Computed values

crystal & space group & method & shear modulus [GPa] & Young's modulus [GPa] \\
\hline
Hf$_7$N$_8$ & P$\bar{1}$ & r2SCAN meta-GGA & 169 & 414 \\